DFT results

r²SCAN+U (on a learned potential's structures, which DFT didn't relax again where its forces were small, with any size correction from that potential's own relaxations) gives tetragonal NiGaCrO4 (P4122) a migration energy Em of Cu_i along the easiest route of 0.269 eV. the study of a defect (r²SCAN, against HSE06's band edges) predicts that As_{i} in tetragonal PbS2 (I4/mcm) has a defect formation energy at mid-gap under the most favorable growth conditions of 1.66 eV and an interstitial formation energy at mid-gap (elemental reference) of 1.17 eV. r²SCAN gives the (021) surface plane of monoclinic Gd24InGa7O48 (Cm) an E_surf of 1.1 J/m2. r²SCAN+rVV10 predicts that the (11-1) surface plane of monoclinic AlSb15Br48 (Cm) has an E_surf of 0.2 J/m2. r²SCAN gives monoclinic Sc5S6 (C2/m) an enthalpy of formation of -2.2 eV/atom. r²SCAN, from the Fermi surface predicts that monoclinic Co2Al9 (P21/c) has a mean plasma frequency of 3.14 eV. r²SCAN+rVV10 gives tetragonal La5AlTe4 (I4/m) a net spin moment of 0.0 μ_B/atom. HSE06 predicts that rhombohedral HgGa2S2 (R-3m) has a computed smallest valence-to-conduction band separation at the same k-point of 1.85 eV. the study of adsorption in HSE06 (starting from r²SCAN+rVV10's structures) gives the (100) surface plane of tetragonal SrLa2Se4 (I-42d) an energy of adsorption of CO from the Heyd–Scuseria–Ernzerhof (HSE06) functional of -0.23 eV. r²SCAN gives tetragonal HfZrCo4B4 (P4/mmm) a V/N of 10 Å³/atom. r²SCAN predicts that hexagonal Zr3Cu4Si2 (P-62m) has a mass per unit volume of 7.00 g cm⁻³, an energy above the convex hull of competing phases of -13 meV per atom, an E_coh of 5.23 eV/atom and a Fermi-level density of states of 0.37 per eV per atom. r²SCAN+D4 gives trigonal GeSb4S7 (P-3m1) a net spin moment of 0.0 μ_B/atom. HSEsol predicts that monoclinic YInS3 (P21/m) has a computed band-gap energy of 3.0 eV. r²SCAN predicts that the (101) surface of Ta2Cr2C3 (C2/m) has a vacuum work function of 3.8 eV. HSEsol gives trigonal Ge3TeSe2 (P3m1) a computed smallest valence-to-conduction band separation at the same k-point of 0.71 eV, a computed band gap in the presence of spin-orbit coupling of 0.48 eV and a mass per unit volume of 5.90 g cm⁻³. r²SCAN+rVV10 gives trigonal CrTa2S6 (P-31m) a V/N of 19 Å³/atom. r²SCAN predicts that GaTi8N4 (I4/m) has a V/N of 12 Å³/atom. r²SCAN predicts that tetragonal FeCo2 (P4/mmm) has a mass per unit volume of 8.58 g cm⁻³, an energy above the convex hull of competing phases of 11 meV per atom, an E_coh of 4.83 eV/atom and a Fermi-level density of states of 0.70 per eV per atom. r²SCAN+rVV10 predicts that CaB12 (Fm-3m) has a mass per unit volume of 2.67 g cm⁻³, an energy above the convex hull of competing phases of 104 meV per atom, an E_coh of 6.14 eV/atom and a Fermi-level density of states of 0.02 per eV per atom. r²SCAN predicts that trigonal Sc3Os2Tl (P-3m1) has an enthalpy of formation of -0.4 eV/atom. r²SCAN gives hexagonal LaNi3Cu2 (P6/mmm) a V/N of 14 Å³/atom. r²SCAN+rVV10 gives tetragonal Ho2CdSb4 (P-4m2) a lowest antisite pair formation energy of 1.04 eV. r²SCAN+U gives Co2(PO4)F (Cc) a net spin moment of 0.0 μ_B/atom. HSE06 gives monoclinic Cd3O2S (Cc) a computed smallest valence-to-conduction band separation at the same k-point of 1.14 eV.